First-principles data

Crystal & System & Functional & Remark & Result \\
\hline
α-cristobalite SiO2(101) with a surface OCH3 density of 4.9 nm⁻² & Cl atom (in CH3AlCl; bonded to Al) of reacted AlMe2Cl (split into CH3AlCl (on O) and C2H6 (with CH3 from the slab, with no bond to the surface)), surface concentration Γ = 0.61 nm⁻² & PBEsol ΔSCF on r2SCAN+rVV10 geometries & its lab check passed, but had no case like this; other products may be lower & core-level Cl 2p3/2 binding energy (from the vacuum level of the adsorbate-free surface, calibrated to one measured line) 203.33 eV \\
pristine β-Si3N4(0001) & Cl atom (in Cl2Si; bonded to Si) of the adsorbed product of the step SiCl3* → SiCl2* + Cl* (earlier: Si2Cl6 dissociates at its bond to SiCl3; SiCl3 = trichlorosilyl), surface concentration Γ = 0.67 nm⁻² & HSE06 ΔSCF on r2SCAN+rVV10 geometries & its lab check passed, but had no case like this; the surface is metastable, as it has a lower form; the product may have lower forms & core-level Cl 2p3/2 binding energy (from the vacuum level of the adsorbate-free surface, calibrated to one measured line) 205.32 eV \\
amorphous HfO2 surface at a coverage of 6.7 OH per nm² & Cl atom (bonded to Ga, and to Hf of the surface) of intact adsorbed GaCl3, surface concentration Γ = 0.84 nm⁻² & PBEsol ΔSCF on r2SCAN+rVV10 geometries & its lab check passed, but had no case like this; one small patch, and a learned potential made the glass; a bond of the surface opens & core-level Cl 2p3/2 binding energy (from the vacuum level of the adsorbate-free surface, calibrated to one measured line) 203.65 eV \\
bare Cu(100) & Cl atom (bonded to 4 Cu of the surface) of adsorbed atomic Cl, coverage 0.99 per nm² & PBEsol ΔSCF on r2SCAN+rVV10 geometries & - & core-level Cl 2p3/2 binding energy (from the Fermi level, calibrated to one measured line) 198.75 eV \\
adsorbate-free Co(0001) & Cl atom (bonded to Al, and to 2 Co of the surface) of intact adsorbed AlMe2Cl, surface concentration Γ = 1.19 nm⁻² & PBEsol ΔSCF on r2SCAN+rVV10 geometries & its lab check passed, but had no case like this; partly dissociated, with a bond stretched by over 18%; at best metastable, as a reacted form is lower & core-level Cl 2p3/2 binding energy (from the Fermi level, calibrated to one measured line) 198.79 eV \\
adsorbate-free Rh(111) & Cl atom (bonded to W, and to 2 Rh of the surface; one of 2 alike) of intact adsorbed WCl5, surface concentration Γ = 1.01 nm⁻² & r2SCAN ΔSCF on r2SCAN+rVV10 geometries & its lab check passed, but had no case like this; includes a rearrangement of the slab; may be in another magnetic state; at best metastable, as a reacted form is lower & core-level Cl 2p3/2 binding energy (from the Fermi level, calibrated to one measured line) 198.49 eV \\
hydroxylated (-111) face of monoclinic-phase ZrO2 bearing 4.5 bridging OH groups per square nanometer & Cl atom (bonded to Si; accepting an H bond from O) of intact adsorbed Si(nPr)Cl3, surface concentration Γ = 0.75 nm⁻² & PBEsol ΔSCF on r2SCAN+rVV10 geometries & its lab check passed, but had no case like this; partly dissociated, with a bond stretched by over 18%; at best metastable, as a reacted form is lower; a bond of the surface opens & core-level Cl 2p3/2 binding energy (from the vacuum level of the adsorbate-free surface, calibrated to one measured line) 203.08 eV \\